First-principles data

Compound  System  Method  Remark  Result
Ta_4 on α-cristobalite SiO2(101) with 4.9 F/nm²  lowest-energy 2D structure, lying flat  r2SCAN+rVV10  -  shortest Ta-Ta bond length in the cluster 2.34 Å; minimum distance to surface F atoms 2.13 Å; Q_Bader of the cluster 1.22 e; cluster-projected net spin moment, Hirshfeld scheme 0.0 μ_B; cluster–support adhesion energy, E_adh (gas-phase cluster fixed in the adsorbed geometry as reference, positive for binding) 2.63 eV
Ta_3 on single-layer WSe2  lowest-energy 2D structure, lying flat  r2SCAN+rVV10  -  shortest Ta-Ta bond length in the cluster 2.51 Å; minimum distance to surface Se atoms 2.51 Å; Q_Bader of the cluster 1.78 e; cluster-projected net spin moment, Hirshfeld scheme 0.9 μ_B; cluster–support adhesion energy, E_adh (gas-phase cluster fixed in the adsorbed geometry as reference, positive for binding) 3.51 eV
a 4-atom Ta cluster on TiN(111), with a full layer of O in the places of the next N  lowest heaped or upright form  r2SCAN+rVV10  an idealized termination  shortest Ta-Ta bond length in the cluster 2.59 Å; minimum distance to surface O atoms 2.00 Å; Q_Bader of the cluster 3.34 e; cluster-projected net spin moment, Hirshfeld scheme 0.8 μ_B; cluster–support adhesion energy, E_adh (gas-phase cluster fixed in the adsorbed geometry as reference, positive for binding) 9.13 eV
6-atom Ta nanocluster on the hydroxylated α-Al2O3(0001) surface carrying 15.3 bridging OH per nm²  most stable 3D or vertical isomer  r2SCAN+rVV10  -  shortest Ta-Ta bond length in the cluster 2.48 Å; minimum distance to surface O atoms 2.24 Å; Q_Bader of the cluster 0.30 e; cluster-projected net spin moment, Hirshfeld scheme 0.0 μ_B; cluster–support adhesion energy, E_adh (gas-phase cluster fixed in the adsorbed geometry as reference, positive for binding) 3.31 eV